DFT results

formula, space group, method, ΔE_f [eV atom⁻¹], observed
Si2As2O7, P3, DFT (r2SCAN), -2.2, -
silica, "P4₂/n, no. 86", DFT (r2SCAN), -2.9, "SiO2 (α-quartz): formation enthalpy -3.146 eV/atom (298 K, assessed for consistency with phase equilibria)"
TaNb₂Bi, "P4₂/mmc, no. 131", r²SCAN+rVV10, 0.0, -
cobalt pentlandite (Co₉S₈), -, DFT (r2SCAN), -0.4, formation enthalpy -820 kJ/mol